Calculations on an H atom (neighbours Zn at 1.82 Å (which has 4 O); nearest O at 2.52 and 2.54 Å) with the most spin in its sphere at interstitial H (charge 0; as H on metal; nearest metals Zn at 1.8 Å, Ga at 2.7 Å, Zn at 2.8 Å, Ga at 3.1 Å and Ga at 3.2 Å) in amorphous InGaZnO4 (cooled at 3 K/ps) with HSE06 on r2SCAN geometries (remark: a learned potential made the glass; this form is never the stable one in HSE06) yield a net s spin on the atom (in its PAW sphere) of 0.320 electrons.